Task: estimate the MACE-MPA-0 (machine-learned potential) result for TiAl5Mo3Ni3 (Cmm2) (remark: doubtful: the cell and its end members may not have kept one structure).
Answer: energy of mixing from Ti2MoNi and Al2MoNi in the P4/mmm structure -15.64 meV/atom